At the LDA level, perovskite-phase KTaO3 ((110) film at -2% biaxial strain, space group Cmmm, pseudocubic axes a ≤ b, single domain at 0 K and fixed strain) (remark: the same calculation in r2SCAN+rVV10 missed its lab check; functionals disagree on whether it's polar; the soft mode is very sensitive to the pseudopotentials) shows an out-of-plane dielectric constant between fields of ±1 MV/cm of 204, an out-of-plane polarization change ΔP⊥ under an applied field of 1 MV/cm of 18.00 μC/cm² and an energy-storage density W at 1 MV/cm normal to the film of 5.57 J/cm³.
At the r2SCAN+rVV10 with PBEsol's Born charges and ε∞ level, perovskite-type BaZrO3 in which yttrium replaces 1 of the zirconium atoms and fluorine replaces 1 of the oxygen atoms in 8 formula units (lowest arrangement found, stress-free, space group Cm, pseudocubic axes a ≤ b ≤ c, single domain at 0 K and fixed strain) (remark: not checked against measurements; the cell is polar, so this may be a frozen ferroelectric's response) shows a relative permittivity εr in the a direction from the D–E chord between ±1 MV/cm of 46.8, a ΔPa at E = 1 MV/cm (stiffer polarity) of 4.03 μC/cm², a Wst (1 MV/cm, E ∥ a, stiffer sense) of 1.99 J/cm³, a field-induced polarization along a at 1 MV/cm (softer sense) of 4.08 μC/cm² and a dielectric energy density under 1 MV/cm applied in the more polarizable sense along a of 2.03 J/cm³.
At the PBEsol level, a perovskite CaTiO3/CaHfO3 (001) superlattice (1 and 1 cation planes in turn, stress-free, space group P21, pseudocubic axes a ≤ b, single domain at 0 K and fixed strain) (remark: the same calculation in r2SCAN+rVV10 missed its lab check; the cell is polar, so this may be a frozen ferroelectric's response; r2SCAN+rVV10 overestimates undoped CaTiO3's permittivity) shows a relative permittivity perpendicular to the layers, evaluated between ±1 MV/cm of 42.0, a field-induced out-of-plane polarization at 1 MV/cm of 3.63 μC/cm² and a stored energy density U at 1 MV/cm along the stacking direction of 1.81 J/cm³.
According to LDA, B1 MgO in which 2 Mg atoms are replaced by Li and 2 O atoms by F, in 16 formula units (lowest arrangement found, stress-free, space group Fmmm, pseudocubic axes a ≤ b ≤ c, single domain at 0 K and fixed strain) (remark: not checked against measurements; r2SCAN+rVV10 misses the rise in permittivity seen in real (Be,Mg)O films) has a relative permittivity εr in the a direction from the D–E chord between ±1 MV/cm of 9.55, a Pa(1 MV/cm) − Pa(0) of 0.76 μC/cm² and a stored energy density ∫E dP from 0 to 1 MV/cm along a of 0.38 J/cm³.